Simulation summary

Q: What does rev-vdW-DF2 give for HCOO(ads) on Cl-precovered Rh(211) with an Cl areal density of 5.6 × 10^14 cm⁻² (simulation cell of 1.07 nm² in the surface plane)?
A: The closest O(ads)–Rh(surf) contact is 2.08 Å, the length of the longest O-C bond within the adsorbed species is 1.27 Å and the C-H bond length of the adsorbed species is 1.11 Å.